Formula	Symmetry	System	Method	Remark	Result	measured
intermetallic Rh7Au	Fm-3m, No. 225	-	hybrid DFT (HSE06)	-	incompressibility 266 GPa	-
intermetallic Eu4PdCuZn2	P-6m2, No. 187	-	r2SCAN+D3(BJ)	doubtful	DOS within ~0.2 eV of EF 0.889 states/eV per atom	-
intermetallic Mg2Ga	C2/m, No. 12	-	DFT (r2SCAN)	-	volumetric mass density 3.259 g/cm3; average nearest-neighbour interatomic distance 2.856 Å; a-axis lattice constant 11.72 Å; unit-cell edge length b 3.163 Å; c-axis length 6.810 Å; lattice angle β of the conventional cell 107.2 deg	Mg2Ga (P-62c): density 3.25 g/cm³ (single crystal, X-ray density)
C4H8N2O2Se	P-1, No. 2	under biaxial strain of +1% in the (010) plane, other dimensions fixed	PBEsol+D3(BJ)	doubtful: the cell may not be fully relaxed	electron effective mass m* 4.13 m_e	-
SrZrSe3	Pnma	+0.5% uniaxial strain along [001]	DFT (r2SCAN)	-	electron effective mass m* 0.57 m_e	-
Ti2Rh2CoCuAl2	P-4m2, No. 115	-	DFT (PBEsol)	-	magnetic moment 0.15 μ_B/atom	-
CoPtNi2Si4 (cobalt platinum nickel silicide)	Pm, No. 6	uniaxial [100] strain of -2%	DFT (r2SCAN)	-	DOS within ~0.2 eV of EF 0.259 states/eV per atom; stress along the uniaxial loading direction (positive for tension) -5.240 GPa	-
YIrFeB2 (yttrium iridium iron boride)	I-4m2, No. 119	-	DFT (LDA)	-	formation energy from the elements -0.63 eV/atom	-
In4SiS4	Cc, No. 9	uniaxial [010] strain of +2%	DFT (PBEsol)	-	longest In–neighbour distance in the first coordination sphere 3.632 Å; mean strain normal to the load axis -0.734 %	-
intermetallic Sc3RuIr2Pb3	P-62m, No. 189	-	MS-PBEl	doubtful	DOS within ~0.2 eV of EF 0.468 states/eV per atom	-
K3Ag3SbAs	R3m	at 3 GPa	hybrid DFT (HSE06)	-	a-axis lattice constant 5.931 Å; c-axis length 21.49 Å; volumetric mass density 4.851 g/cm3; average nearest-neighbour interatomic distance 2.893 Å; shortest K nearest-neighbour distance 3.211 Å; longest K–neighbour distance in the first coordination sphere 4.088 Å	-
NaAl2S3I	Cm, No. 8	same cell size and shape as AgAl2S3I	hybrid DFT (HSE06)	-	calculated electronic band gap 3.24 eV	-